DFT results

formula & symmetry & case & functional & remark & result \\
\hline
tantalum disilicide & P6222 & self-supporting film (orientation (0001), thickness 2.4 nm), 11-monolayer film, J ∥ [11-20], 300 K & RPBE on rescaled r2SCAN geometries & not checked against measurements & ballistic Landauer conductance per width 13.1 G₀/nm; ballistic conductance normalised to cross-sectional area 0.419 ×10¹⁵ S/m²; ballistic conductance per unit area relative to bulk 1.13; ratio of electrical conductivity to that of the bulk for a common constant relaxation time 0.843 \\
cobalt monosilicide & P213 & self-supporting film (orientation (110), thickness 0.62 nm), 12 layers, Si on both surfaces, cut plane 0.58 Å above the next Co/Si layer, 3.7 N per nm² as an ordered adlayer on the top surface, 300 K, current in the [001] direction & PBEsol on rescaled r2SCAN geometries & not checked against measurements; functionals differ widely on its moments & Sharvin conductance per width GSh/W at a Fermi-level offset of -0.2 eV 1.89 G₀/nm; Sharvin conductance per width GSh/W at a Fermi-level offset of -0.1 eV 2.18 G₀/nm; Sharvin conductance per width GSh/W at a Fermi-level offset of +0.1 eV 2.39 G₀/nm; Sharvin conductance per width GSh/W at a Fermi-level offset of +0.2 eV 2.08 G₀/nm \\